First-principles data

Calculations on CH3CH2OH* → CH3CH2O* + H* on EtCp-precovered Mo(110) (2.3 EtCp/nm²) (1.75 nm² cell) with harmonic transition-state theory on optB88-vdW//rev-vdW-DF2 (remark: the same calculation in rev-vdW-DF2 missed its lab check on clean surfaces' barriers; any barrier to entering the layer is left out) yield a log10 of the reaction probability per collision from the gas (300 °C, if the layer doesn't block it) of -0.1.
Calculations on the reaction Rh(CH2CHCHCH2)(Cp)* → Rh(Cp)* + CH2CHCHCH2* on Rh(111) precovered with 7.6 CO per nm² (1.57 nm² cell) with harmonic transition-state theory on rev-vdW-DF2 (remark: this method missed its lab check on clean surfaces' barriers; a lower path may have been missed; DFT didn't follow the whole path; may be too fast, as any rise to the separated fragments isn't counted) yield a log10 of the reaction probability per collision from the gas (300 °C, if the layer doesn't block it) of 0.0.
Calculations on the reaction N2H4* → NH2NH* + H* on Ru(0001) precovered with 2.0 TMM per nm² (1.02 nm² cell, tmm: trimethylenemethane) with harmonic transition-state theory on r2SCAN+rVV10//rev-vdW-DF2 (remark: the same calculation in rev-vdW-DF2 missed its lab check on clean surfaces' barriers; any barrier to entering the layer is left out) yield a log10 of the reaction probability per collision from the gas (300 °C, if the layer doesn't block it) of 0.0.
Calculations on the reaction Ir(C2H4)2(acac)* → Ir(C2H4)(acac)* + C2H4* on Ir(211) precovered with 7.7 O per nm² (1.82 nm² cell, acac: acetylacetonate) with harmonic transition-state theory on RPBE//rev-vdW-DF2 (remark: DFT didn't follow the whole path; may be too fast, as any rise to the separated fragments isn't counted) yield a log10 of the reaction probability per collision from the gas (300 °C, if the layer doesn't block it) of -17.7.
With harmonic transition-state theory on optB88-vdW//rev-vdW-DF2, we obtain for the reaction Co(acac)3* → Co(CH3C(O)CHC(CH2)O)(acac)2* + H* on Co/Si-terminated CoSi(100) precovered with 2.6 CH3 per nm² (1.56 nm² cell, acac: acetylacetonate) (remark: the same calculation in rev-vdW-DF2 missed its lab check on clean surfaces' barriers; any barrier to entering the layer is left out; may be too fast, as any rise to the separated fragments isn't counted) a log10 of the reaction probability per collision from the gas (300 °C, if the layer doesn't block it) of 0.0.
Calculations on the reaction MoO2Br2* → MoOBr2* + O* on Si-terminated tetragonal MoSi2(112) precovered with 19.4 Mo per nm² (1.24 nm² cell) with harmonic transition-state theory on rev-vdW-DF2 (remark: this method missed its lab check on clean surfaces' barriers; the barrier may be far too high, as the path may not begin at the reactant's lowest pose; may be too fast, as any rise to the separated fragments isn't counted) yield a log10 of the reaction probability per collision from the gas (300 °C) of 0.0.